Calculated properties

With transition-state theory on optB88-vdW//r2SCAN+rVV10, we obtain for the reaction Hf(OiPr)4 → C12H27HfO4* + H* (by C-H scission; Hf(OiPr)4 = tetraisopropoxohafnium) at a full inhibitor layer of butanethiol (bound by BuSH → C4H9* + S* + ½ H2; 2.7 per nm²), less one molecule per cell, on clean (110) facet of W (1.48 nm² cell, gas at 10 Pa) (remark: not checked against measurements; a higher saddle may lie on the way; an unconfirmed saddle; no path to this product was searched; the inhibitors move aside, over an unknown barrier; with estimated vibrations) a log10(k_rev/s⁻¹) at 250 °C of 1.2.
Calculations on the reaction Mo(cht)(CO)3 → C10H7MoO3* + H* (by C-H scission; Mo(cht)(CO)3 = tricarbonyl(cycloheptatriene)molybdenum) on clean (111) facet of Cu (0.88 nm² cell, gas at 10 Pa) with transition-state theory on r2SCAN+rVV10 (remark: this method missed its lab check on sticking probabilities; crowded by its periodic images) yield a log10(k_rev/s⁻¹) at 250 °C of 6.4 and a log10 of the reaction probability per impingement at T = 250 °C of 0.0.
Calculations on the reaction O-H* + WF6 → O-WF5* + HF on a-HfO2 with an OH site density of 6.7 sites/nm² (1.19 nm² cell, gas at 10 Pa) with transition-state theory on optB88-vdW//r2SCAN+rVV10 (remark: r2SCAN+rVV10 missed its lab check on sticking probabilities; a higher saddle may lie on the way; a lower path may exist; one patch of a glass that a learned potential made) yield a log10(k_rev/s⁻¹) at 250 °C of 7.3 and a log10 of the reaction probability per impingement at T = 250 °C of 0.0.
Calculations on the reaction C2H5O* + H2O → EtOH + OH* at a full inhibitor layer of ethanol (bound by EtOH → C2H5O* + ½ H2; 5.7 per nm²) on bare Ru(0001) (1.57 nm² cell, gas at 10 Pa) with transition-state theory on optB88-vdW//r2SCAN+rVV10 (remark: r2SCAN+rVV10 missed its lab check on layers' densities and losses; a barrierless path may exist) yield a log10(k_rev/s⁻¹) at 250 °C of 12.8 and a log10 of the reaction probability per impingement at T = 250 °C of -2.8.
With transition-state theory on optB88-vdW//r2SCAN+rVV10, we obtain for the reaction Ru(chd)(CO)3 → Ru(chd)(CO)2* + CO* (Ru(chd)(CO)3 = tricarbonyl(1,3-cyclohexadiene)ruthenium) at a full inhibitor layer of pyridine (bound by pyridine → C5H4N* + ½ H2; 4.5 per nm²) on pristine TiN(100) (1.78 nm² cell, gas at 10 Pa) (remark: not checked against measurements; a higher saddle may lie on the way; from a constrained structure, not a true saddle; with estimated vibrations) a log10(k_rev/s⁻¹) at 250 °C of 6.0.
With transition-state theory on r2SCAN+rVV10, we obtain for the reaction MoOF4 → MoOF3* + F* at a full inhibitor layer of butanethiol (bound by BuSH → C4H9S* + ½ H2; 5.9 per nm²) on clean (110) facet of Mo (1.54 nm² cell, gas at 10 Pa) (remark: not checked against measurements; from a constrained structure, not a true saddle; the inhibitors move aside, over an unknown barrier; the top may be a constrained point on the way into the layer; with estimated vibrations) a log10(k_rev/s⁻¹) at 400 °C of -0.5.
With transition-state theory on HSE06-D3(BJ)//r2SCAN+rVV10, we obtain for the reaction Ru(EtCp)* + H2 → RuH(EtCp)* + H* (with that H on an atom that held the fragment) on β-Si3N4(0001) with 6.0 OH and 6.0 NH per nm², carrying the product of O-H* + Ru(EtCp)2 → O-Ru(EtCp)* + EtCpH (1.50 nm² cell, gas at 10 Pa) (remark: not checked against measurements; the slab has a lower form) a log10(k_rev/s⁻¹) at 250 °C of 8.0.
Calculations on the reaction O-H* + MoO2Cl2 → O-MoO2Cl* + HCl at a full inhibitor layer of CF3COOH (bound by CF3COOH + OH* → C2O2F3* + H2O; 3.6 per nm²) on a-Al2O3 with an OH site density of 7.2 sites/nm² (1.11 nm² cell, gas at 10 Pa) with transition-state theory on optB88-vdW//r2SCAN+rVV10 (remark: not checked against measurements; an unconfirmed saddle; one patch of a glass that a learned potential made; other bonds change too; the slab has a lower form; with estimated vibrations) yield a log10(k_rev/s⁻¹) at 400 °C of 6.8.